crystal  case  theory  remark  result
isolated Al⁰–Sr⁰ atom pair  pair energy minus the sum of the isolated-atom energies, lowest state found  scalar-relativistic Hartree-Fock  not checked against measurements  interaction energy (1.8 Å apart) 8.173 eV; interaction energy (2 Å apart) 4.611 eV; interaction energy (2.2 Å apart) 2.504 eV; interaction energy (2.4 Å apart) 1.263 eV; interaction energy (2.6 Å apart) 0.542 eV; interaction energy (2.8 Å apart) 0.190 eV
isolated Ne⁰–Y⁰ atom pair  pair energy minus the sum of the isolated-atom energies, lowest state found  scalar-relativistic LDA  not checked against measurements  interaction energy (3 Å apart) -0.011 eV; interaction energy (3.25 Å apart) -0.026 eV
an isolated pair of neutral Nb and Cs atoms  lowest electronic state found, relative to the separate atoms  scalar-relativistic Hartree-Fock  not checked against measurements  interaction energy (2.4 Å apart) 2.118 eV; interaction energy (2.6 Å apart) 1.252 eV; interaction energy (2.8 Å apart) 0.818 eV
isolated B⁰–Sn⁰ atom pair  pair energy minus the sum of the isolated-atom energies, lowest state found  scalar-relativistic LDA  not checked against measurements  interaction energy (0.4 Å apart) 988.4 eV; interaction energy (0.45 Å apart) 731.8 eV; interaction energy (0.5 Å apart) 551.9 eV; interaction energy (0.6 Å apart) 316.5 eV; interaction energy (0.7 Å apart) 185.0 eV; interaction energy (0.8 Å apart) 111.8 eV
isolated Y⁰–Pd⁰ atom pair  pair energy minus the sum of the isolated-atom energies, lowest state found  scalar-relativistic Hartree-Fock  not checked against measurements  interaction energy (1.3 Å apart) 46.56 eV; interaction energy (1.4 Å apart) 29.10 eV; interaction energy (1.5 Å apart) 17.81 eV; interaction energy (1.6 Å apart) 10.85 eV; interaction energy (1.8 Å apart) 3.506 eV; interaction energy (2 Å apart) 0.645 eV
isolated Cl⁰–Pt⁰ atom pair  pair energy minus the sum of the isolated-atom energies, lowest state found  scalar-relativistic Hartree-Fock  not checked against measurements; lacks spin-orbit coupling, which matters here  interaction energy (1.6 Å apart) 6.890 eV; interaction energy (1.8 Å apart) 1.084 eV; interaction energy (2 Å apart) -1.138 eV
isolated Kr⁰–Os⁰ atom pair  pair energy minus the sum of the isolated-atom energies, lowest state found  scalar-relativistic ωB97M-V  not checked against measurements; lacks spin-orbit coupling, which matters here  interaction energy (3 Å apart) 0.202 eV; interaction energy (3.25 Å apart) 0.080 eV
isolated Zr⁰–Sb⁰ atom pair  pair energy minus the sum of the isolated-atom energies, lowest state found  scalar-relativistic Hartree-Fock  not checked against measurements  interaction energy (1.4 Å apart) 54.95 eV; interaction energy (1.5 Å apart) 38.19 eV; interaction energy (1.6 Å apart) 26.57 eV; interaction energy (1.8 Å apart) 12.25 eV; interaction energy (2 Å apart) 5.299 eV; interaction energy (2.2 Å apart) 2.028 eV
isolated Li⁰–Y⁰ atom pair  pair energy minus the sum of the isolated-atom energies, lowest state found  scalar-relativistic PBE0  not checked against measurements  interaction energy (2.4 Å apart) -0.207 eV
an isolated pair of neutral Cl and Ru atoms  lowest electronic state found, relative to the separate atoms  scalar-relativistic LDA  not checked against measurements  interaction energy (0.6 Å apart) 772.4 eV; interaction energy (0.7 Å apart) 467.6 eV; interaction energy (0.8 Å apart) 285.1 eV; interaction energy (0.9 Å apart) 170.1 eV; interaction energy (1 Å apart) 102.2 eV; interaction energy (1.1 Å apart) 61.83 eV
isolated Cl⁰–Cd⁰ atom pair  pair energy minus the sum of the isolated-atom energies, lowest state found  scalar-relativistic MP2  not checked against measurements  interaction energy (0.8 Å apart) 310.1 eV; interaction energy (0.9 Å apart) 189.2 eV; interaction energy (1 Å apart) 119.5 eV; interaction energy (1.1 Å apart) 77.67 eV; interaction energy (1.2 Å apart) 51.17 eV; interaction energy (1.3 Å apart) 33.62 eV
isolated Ge⁰–Lu⁰ atom pair  pair energy minus the sum of the isolated-atom energies, lowest state found  scalar-relativistic r2SCAN  not checked against measurements  interaction energy (2.4 Å apart) -2.257 eV
an isolated pair of neutral In and Au atoms  lowest electronic state found, relative to the separate atoms  scalar-relativistic LDA  not checked against measurements  interaction energy (0.4 Å apart) 8444.8 eV; interaction energy (0.45 Å apart) 5881.5 eV; interaction energy (0.5 Å apart) 4234.6 eV; interaction energy (0.6 Å apart) 2352.8 eV; interaction energy (0.7 Å apart) 1354.4 eV; interaction energy (0.8 Å apart) 800.6 eV
isolated Nb⁰–Cd⁰ atom pair  pair energy minus the sum of the isolated-atom energies, lowest state found  scalar-relativistic r2SCAN  not checked against measurements  interaction energy (0.3 Å apart) 11513.6 eV; interaction energy (0.35 Å apart) 7917.8 eV; interaction energy (0.4 Å apart) 5461.7 eV; interaction energy (0.45 Å apart) 3873.6 eV; interaction energy (0.5 Å apart) 2844.9 eV; interaction energy (0.6 Å apart) 1636.7 eV
isolated N⁰–Mg⁰ atom pair  pair energy minus the sum of the isolated-atom energies, lowest state found  scalar-relativistic PBE0  not checked against measurements  interaction energy (0.3 Å apart) 917.0 eV; interaction energy (0.35 Å apart) 640.1 eV; interaction energy (0.4 Å apart) 454.6 eV; interaction energy (0.45 Å apart) 327.7 eV; interaction energy (0.5 Å apart) 240.1 eV; interaction energy (0.6 Å apart) 135.4 eV
an isolated pair of neutral Zn and Pt atoms  lowest electronic state found, relative to the separate atoms  scalar-relativistic MP2  not checked against measurements; lacks spin-orbit coupling, which matters here  interaction energy (1.6 Å apart) 8.253 eV; interaction energy (1.8 Å apart) 1.156 eV; interaction energy (2 Å apart) -1.367 eV
isolated Ag⁰–Hg⁰ atom pair  pair energy minus the sum of the isolated-atom energies, lowest state found  scalar-relativistic r2SCAN  not checked against measurements  interaction energy (0.4 Å apart) 8322.5 eV; interaction energy (0.45 Å apart) 5801.5 eV; interaction energy (0.5 Å apart) 4173.3 eV; interaction energy (0.6 Å apart) 2318.0 eV; interaction energy (0.7 Å apart) 1337.9 eV; interaction energy (0.8 Å apart) 790.8 eV
isolated Ag⁰–Tl⁰ atom pair  pair energy minus the sum of the isolated-atom energies, lowest state found  scalar-relativistic r2SCAN  not checked against measurements  interaction energy (0.9 Å apart) 501.2 eV; interaction energy (1 Å apart) 320.6 eV; interaction energy (1.1 Å apart) 207.7 eV
isolated Rb⁰–Au⁰ atom pair  pair energy minus the sum of the isolated-atom energies, lowest state found  scalar-relativistic PBE0  not checked against measurements  interaction energy (1.4 Å apart) 42.09 eV; interaction energy (1.5 Å apart) 27.37 eV; interaction energy (1.6 Å apart) 17.68 eV; interaction energy (1.8 Å apart) 6.968 eV; interaction energy (2 Å apart) 2.063 eV; interaction energy (2.2 Å apart) -0.323 eV
isolated Kr⁰–Ba⁰ atom pair  pair energy minus the sum of the isolated-atom energies, lowest state found  scalar-relativistic CCSD(T)  not checked against measurements  interaction energy (0.4 Å apart) 5410.3 eV; interaction energy (0.45 Å apart) 3849.2 eV; interaction energy (0.5 Å apart) 2845.1 eV; interaction energy (0.6 Å apart) 1660.8 eV; interaction energy (0.7 Å apart) 994.7 eV; interaction energy (0.8 Å apart) 608.1 eV
isolated Be⁰–Ru⁰ atom pair  pair energy minus the sum of the isolated-atom energies, lowest state found  scalar-relativistic ωB97M-V  not checked against measurements  interaction energy (1.5 Å apart) 0.460 eV; interaction energy (1.6 Å apart) -0.714 eV; interaction energy (1.8 Å apart) -1.709 eV
isolated Cu⁰–W⁰ atom pair  pair energy minus the sum of the isolated-atom energies, lowest state found  scalar-relativistic ωB97M-V  not checked against measurements  interaction energy (0.35 Å apart) 7594.8 eV; interaction energy (0.4 Å apart) 5113.1 eV; interaction energy (0.45 Å apart) 3568.0 eV; interaction energy (0.5 Å apart) 2558.1 eV; interaction energy (0.6 Å apart) 1365.0 eV; interaction energy (0.7 Å apart) 738.0 eV
isolated Ca⁰–Ag⁰ atom pair  pair energy minus the sum of the isolated-atom energies, lowest state found  scalar-relativistic r2SCAN  not checked against measurements  interaction energy (2 Å apart) 0.895 eV; interaction energy (2.2 Å apart) -0.496 eV; interaction energy (2.4 Å apart) -1.172 eV
isolated Al⁰–Pt⁰ atom pair  pair energy minus the sum of the isolated-atom energies, lowest state found  scalar-relativistic ωB97M-V  not checked against measurements; lacks spin-orbit coupling, which matters here  interaction energy (0.9 Å apart) 184.8 eV; interaction energy (1 Å apart) 116.7 eV; interaction energy (1.1 Å apart) 72.39 eV; interaction energy (1.2 Å apart) 44.57 eV; interaction energy (1.3 Å apart) 26.90 eV; interaction energy (1.4 Å apart) 15.54 eV
isolated H⁰–Kr⁰ atom pair  pair energy minus the sum of the isolated-atom energies, lowest state found  scalar-relativistic CCSD(T)  not checked against measurements  interaction energy (2 Å apart) 0.509 eV; interaction energy (2.2 Å apart) 0.283 eV; interaction energy (2.4 Å apart) 0.151 eV; interaction energy (2.6 Å apart) 0.075 eV
isolated Ru⁰–Pb⁰ atom pair  pair energy minus the sum of the isolated-atom energies, lowest state found  scalar-relativistic PBE0  not checked against measurements; lacks spin-orbit coupling, which matters here  interaction energy (1.1 Å apart) 194.8 eV; interaction energy (1.2 Å apart) 127.9 eV; interaction energy (1.3 Å apart) 84.05 eV; interaction energy (1.4 Å apart) 54.87 eV; interaction energy (1.5 Å apart) 35.49 eV; interaction energy (1.6 Å apart) 22.60 eV
isolated Ti⁰–Ga⁰ atom pair  pair energy minus the sum of the isolated-atom energies, lowest state found  scalar-relativistic ωB97M-V  not checked against measurements  interaction energy (2 Å apart) 0.818 eV; interaction energy (2.2 Å apart) -0.243 eV
an isolated pair of neutral Sr and In atoms  lowest electronic state found, relative to the separate atoms  scalar-relativistic LDA  not checked against measurements  interaction energy (2.2 Å apart) 2.401 eV; interaction energy (2.4 Å apart) 0.801 eV; interaction energy (2.6 Å apart) 0.003 eV; interaction energy (2.8 Å apart) -0.434 eV
isolated K⁰–V⁰ atom pair  pair energy minus the sum of the isolated-atom energies, lowest state found  scalar-relativistic LDA  not checked against measurements  interaction energy (0.2 Å apart) 8385.8 eV; interaction energy (0.25 Å apart) 5309.5 eV; interaction energy (0.3 Å apart) 3483.8 eV; interaction energy (0.35 Å apart) 2373.7 eV; interaction energy (0.4 Å apart) 1659.9 eV; interaction energy (0.45 Å apart) 1194.3 eV
isolated Zn⁰–Ag⁰ atom pair  pair energy minus the sum of the isolated-atom energies, lowest state found  scalar-relativistic LDA  not checked against measurements  interaction energy (0.7 Å apart) 633.6 eV; interaction energy (0.8 Å apart) 384.7 eV; interaction energy (0.9 Å apart) 241.6 eV; interaction energy (1 Å apart) 153.8 eV; interaction energy (1.1 Å apart) 98.02 eV; interaction energy (1.2 Å apart) 61.58 eV
isolated Ca⁰–Rh⁰ atom pair  pair energy minus the sum of the isolated-atom energies, lowest state found  scalar-relativistic LDA  not checked against measurements  interaction energy (0.6 Å apart) 896.2 eV; interaction energy (0.7 Å apart) 522.2 eV; interaction energy (0.8 Å apart) 299.4 eV; interaction energy (0.9 Å apart) 175.2 eV; interaction energy (1 Å apart) 104.8 eV; interaction energy (1.1 Å apart) 62.95 eV
an isolated pair of neutral P and V atoms  lowest electronic state found, relative to the separate atoms  scalar-relativistic MP2  not checked against measurements  interaction energy (1 Å apart) 64.76 eV; interaction energy (1.2 Å apart) 25.16 eV; interaction energy (1.3 Å apart) 15.51 eV; interaction energy (1.4 Å apart) 9.098 eV; interaction energy (1.5 Å apart) 4.558 eV; interaction energy (1.6 Å apart) 1.137 eV